DFT results

crystal & symmetry & system & lab value & method & result \\
\hline
GaIn$_{2}$P$_{2}$As & No. 8 & (010) surface, t$_{film}$ = 4.1 Å & - & HSE03 & computed lowest direct bandgap 2.318 eV \\
MgK$_{2}$GeSe$_{4}$ & No. 121 & - & - & TM & computed lowest direct bandgap 2.283 eV \\
MgBeSn2As4 & I-4 & (100) surface, 8.7 Å film & - & DFT-HSE06 & computed lowest direct bandgap 1.248 eV \\
imiterite (HgAg$_{2}$S$_{2}$) & - & (100) surface, t$_{film}$ = 11.6 Å & - & HSEsol & computed lowest direct bandgap 1.673 eV \\
potassium sodium antimonide KNa$_{2}$Sb & No. 225 & (110) surface, t$_{film}$ = 10.9 Å & KNa2Sb (cubic, AlCu2Mn type, Fm-3m): band gap = 1.0 eV (p-type) & HISS & computed lowest direct bandgap 1.194 eV \\
francium lithium magnesium telluride FrLiMgTe$_{2}$ & No. 119 & - & - & DFT-HSE06 & computed lowest direct bandgap 3.081 eV; hole eff. mass (directional harmonic avg.) 0.643 mₑ \\
CdPb$_{2}$STe$_{2}$ & No. 164 & - & - & HISS+SOC & computed lowest direct bandgap 0.797 eV \\
SrMgZn2F8 & Cmmm & (100) surface, 10.1 Å film & - & HLE17 & computed lowest direct bandgap 5.166 eV \\
In$_{4}$P$_{3}$As & No. 156 & (11-20) surface, t$_{film}$ = 4.2 Å & - & DFT-PBEsol & computed lowest direct bandgap 1.890 eV \\
BiInCs$_{2}$I$_{6}$ & R$\bar{3}$ & - & - & DFT-HSE06 & computed lowest direct bandgap 1.327 eV \\
potassium thallium selenide KTlSe$_{3}$ & No. 36 & - & - & PBEsol+D3 & computed lowest direct bandgap 0.572 eV \\
WAlO4 & C2/m & (110) surface, 4.8 Å film & - & DFT-HSE06 & computed lowest direct bandgap 2.174 eV \\